near-interface O vacancy in Al2SiO5/GaN(0001), 1.1 Å into the amorphous Al2SiO5 from interface 2, the N face, (000-1), of GaN against Al2SiO5, total charge 0, reaction: among the atoms of the O vacancy + H2, a step that breaks Al-Si and H-H and forms Al-H, Al-H, Al-H, O-Si and Si-H | HSE (remark: one path at one site in one model; a more direct path may be much lower; not checked against measurements) | apparent activation energy relative to the separated neutral site and gas-phase H2: 2.12 eV